At the r2SCAN+rVV10 level, a slab of Pca2_1 Hf$_{0.5}$Zr$_{0.5}$O$_2$(111) in contact on both sides with the (111) surface of short-circuited iridium electrodes (6 cation planes thick, ordered alloy, fcc Ir strained to fit the film, abrupt single-domain model, polarization counted from cubic fluorite, with 1/2 O added for each outermost cation at its top interface, polarized toward the top interface) (remark: not checked against measurements) shows a P$_z$(film center)/P$_z$(bulk) of 119 %.
According to r2SCAN+rVV10, a Pca2_1 Hf$_{0.5}$Zr$_{0.5}$O$_2$(001) ferroelectric capacitor with Si-terminated CoSi$_2$(001) electrodes under short-circuit boundary conditions (8 cation planes thick, ordered alloy, fluorite-type CoSi2 strained to fit the film, abrupt single-domain model, polarization counted from cubic fluorite, with 1/2 O added for each outermost cation at its top interface, polarized toward the top interface) (remark: not checked against measurements; the electrode is strained by up to 5.1%) has a P$_z$(film center)/P$_z$(bulk) of 93 %.